Calculated properties

Sr3Ga3Ge2SbO14 (space group P321) | r²SCAN (remark: without LO-TO splitting) | highest optical phonon frequency at Γ 834 cm⁻¹
cubic AuAt (space group F-43m, cubic) | PBEsol (remark: without LO-TO splitting) | highest optical phonon frequency at Γ 68 cm⁻¹
tetragonal LaRhNiGa2 (space group I-4m2, tetragonal) | PBEsol (remark: without LO-TO splitting) | highest optical phonon frequency at Γ 265 cm⁻¹
Mg2ZnHg3Se3Te3 (space group Cm) | PBEsol (remark: without LO-TO splitting) | highest optical phonon frequency at Γ 238 cm⁻¹
trigonal CsRbLiInH6 (space group P3m1, trigonal), +0.8% biaxial strain in the (0001) plane | r²SCAN (remark: without LO-TO splitting) | highest optical phonon frequency at Γ 1369 cm⁻¹
HfRhPt (space group Imm2) | HSE06 (remark: doubtful: it relaxed to a cell whose proportions differ from the given one's by over 8%; without LO-TO splitting) | highest optical phonon frequency at Γ 185 cm⁻¹
thortveitite-type In2Ge2O7 (space group C2/m), +1.2% shear strain between [100] and [010] | PBEsol (remark: without LO-TO splitting) | highest optical phonon frequency at Γ 979 cm⁻¹
Hf4TiS6Se4 (space group P3m1), +0.5% uniaxial strain along [1-100] | rVV10 (remark: without LO-TO splitting) | highest optical phonon frequency at Γ 315 cm⁻¹
trigonal K3HCl2 (space group P-3m1, trigonal), -1.5% uniaxial strain along [11-20] | r²SCAN (remark: without LO-TO splitting) | highest optical phonon frequency at Γ 637 cm⁻¹
rhombohedral AuGeP (space group R3m, rhombohedral) | r²SCAN (remark: without LO-TO splitting) | highest optical phonon frequency at Γ 456 cm⁻¹
monoclinic ZrSSe (space group P21/m, monoclinic) | optPBE-vdW (remark: without LO-TO splitting) | highest optical phonon frequency at Γ 303 cm⁻¹
hexagonal Nb3CoAl3Ge2 (space group P-62m, hexagonal) | PBEsol (remark: without LO-TO splitting) | highest optical phonon frequency at Γ 381 cm⁻¹
CuAl3P2Se2 (space group P-4m2) | PBEsol (remark: without LO-TO splitting) | highest optical phonon frequency at Γ 445 cm⁻¹
orthorhombic MnCo2Sn3 (space group Cmmm, orthorhombic) | r²SCAN (remark: without LO-TO splitting) | highest optical phonon frequency at Γ 253 cm⁻¹
monoclinic CdGe2Br6 (space group C2/m, monoclinic) | LDA (remark: without LO-TO splitting) | highest optical phonon frequency at Γ 203 cm⁻¹
HfAu2 (space group I4/mmm) | PET-OMAD-S (machine-learned potential) (remark: without LO-TO splitting) | highest optical phonon frequency at Γ 137 cm⁻¹
NbAgCu4 (space group F-43m) | r²SCAN (remark: without LO-TO splitting) | highest optical phonon frequency at Γ 355 cm⁻¹
hexagonal HfGe2 (space group P6222, hexagonal) | SevenNet-0 (machine-learned potential) (remark: without LO-TO splitting) | highest optical phonon frequency at Γ 180 cm⁻¹
hexagonal YPd2Al (space group P63/mmc, hexagonal), at 6 GPa | PBEsol (remark: without LO-TO splitting) | highest optical phonon frequency at Γ 316 cm⁻¹
Ni5Al (space group Cmmm), -3% uniaxial strain along [001] | MACE-MPA-0 (machine-learned potential) (remark: without LO-TO splitting) | highest optical phonon frequency at Γ 312 cm⁻¹
orthorhombic BaCaIrAgN (space group Imma, orthorhombic), +0.5% biaxial strain in the (001) plane | HSE06 (remark: without LO-TO splitting) | highest optical phonon frequency at Γ 801 cm⁻¹
tetragonal AgCu5 (space group P4/mmm, tetragonal) | PBEsol (remark: without LO-TO splitting) | highest optical phonon frequency at Γ 252 cm⁻¹
MgTl2Se4 (space group R-3m) | rVV10 (remark: without LO-TO splitting) | highest optical phonon frequency at Γ 222 cm⁻¹
orthorhombic ScIn2N3 (space group Imm2, orthorhombic) | PET-OMat-S (machine-learned potential) (remark: without LO-TO splitting) | highest optical phonon frequency at Γ 562 cm⁻¹